First-principles data

Co3CuAl4 (P4/mmm) / BEEF-vdW (remark: doubtful: it includes the strain energy of another functional's geometry) / energy of formation -0.50 eV per atom
GaZn2CuSr (Imm2) / HSE06 hybrid DFT (remark: doubtful: it includes the strain energy of another functional's geometry) / energy of formation -0.22 eV per atom
VMoTe4 (Cm) / r2SCAN meta-GGA (remark: doubtful: it includes the strain energy of another functional's geometry) / energy of formation -0.31 eV per atom
MgPb2I6 (C2/m) / MACE-MPA-0+D3(BJ) (machine-learned potential) / energy of formation -1.09 eV per atom
ZrMgO3 (Pnma) / optPBE-vdW (remark: doubtful: it includes the strain energy of another functional's geometry) / energy of formation -3.30 eV per atom
CuY3Mg3Ge2 (P-62m) / HSE06 hybrid DFT (remark: doubtful: it includes the strain energy of another functional's geometry) / energy of formation -0.66 eV per atom
Zn2Mg2Se3Te (Cm) / MS1 (remark: doubtful: it includes the strain energy of another functional's geometry) / energy of formation -0.92 eV per atom
CuScBaSe3 (Cmcm) / WC (remark: doubtful: it includes the strain energy of another functional's geometry) / energy of formation -1.58 eV per atom